Simulation summary

Calculations on GaSbO4 (space group Cmmm) with r²SCAN yield a static εr of 12. Calculations on PdMgLa2O6 (space group P21/c) with r²SCAN yield a static εr of 20. With r²SCAN, we obtain for CsSbO5H4 (space group P-1) a static εr of 6. Calculations on CdSiAsP (space group Cc) with r²SCAN yield a static εr of 13. In experiments on In2Se3 (phase not stated), the static permittivity is 16.68. With r²SCAN and r²SCAN+rVV10, we obtain for gamma-In2Se3 (space group P61) a static εr of 13. Calculations on YCa2SbO6 (space group Pc) with r²SCAN yield a static εr of 21. Calculations on SnAg2BaTe3S (space group P1) with r²SCAN and r²SCAN+rVV10 yield a static εr of 14. Calculations on ordered Hg0.5Zn0.5Se (space group Cm) with r²SCAN and r²SCAN+rVV10 yield a static εr of 16. With r²SCAN, we obtain for Sn2PtRuTa2 (space group I-42d) a static εr of 28. In experiments on La2O3 (P-3m1), the static permittivity is 30 (hexagonal). With r²SCAN, we obtain for hexagonal La2O3 a static εr of 26. Calculations on HfBa2Se3S (space group Immm) with r²SCAN and r²SCAN+rVV10 yield a static εr of 30. Calculations on MgAgF4 (space group P21/c) with r²SCAN and HSE06 yield a static εr of 6. With r²SCAN and r²SCAN+rVV10, we obtain for Sn2SeS3 (space group Pm) a static εr of 14. Calculations on RbCeS2 (space group R-3m) with r²SCAN+rVV10 and HSE06 yield a static εr of 11. Calculations on ZrAgF5 (space group Immm) with r²SCAN (remark: has imaginary modes) yield a static εr of 10. Calculations on MoGd2O6 (space group I-42m) with r²SCAN and HSE06 yield a static εr of 13. Calculations on Y2SrBa3Sb2O12 (space group R3) with r²SCAN yield a static εr of 23. With r²SCAN, we obtain for Rh2ZrHfSb2 (space group R3m) a static εr of 21. In the lab, CaMoO4 (I41/a) shows a static permittivity of 10.79. Calculations on CaMoO4 (space group I41/amd) with r²SCAN yield a static εr of 8. Calculations on AuLiF6 (space group R-3) with r²SCAN yield a static εr of 5. With r²SCAN, we obtain for GaRuFeTa (space group F-43m) a static εr of 55. Calculations on PdSnF6 (space group P-31c) with r²SCAN and HSE06 yield a static εr of 5. Calculations on Fe3B2O6 (space group Pnnm) with r²SCAN+U and HSE06 yield a static εr of 10. In experiments on AlNbO4 (C2/m), the static permittivity is 12 (ceramic, microwave frequency). With r²SCAN, we obtain for AlNbO4 (space group Pbcn) a static εr of 78.